Calculated properties

tetragonal LaPtSn3 (I4mm, no. 107) by HSE06 (remark: without LO-TO splitting) → top zone-centre optical mode 198 cm-1
cubic Pd7In (Fm-3m, no. 225) by PET-MAD-S 1.6 (machine-learned potential) (remark: without LO-TO splitting) → top zone-centre optical mode 215 cm-1
rhombohedral KNa2Au3P2 (R-3m, no. 166), sheared by +4.5% between the [1-100] and [0001] axes by HSE06 (remark: without LO-TO splitting) → top zone-centre optical mode 360 cm-1
orthorhombic La3In2 (Immm, no. 71) by PET-OMat-S (machine-learned potential) (remark: without LO-TO splitting) → top zone-centre optical mode 142 cm-1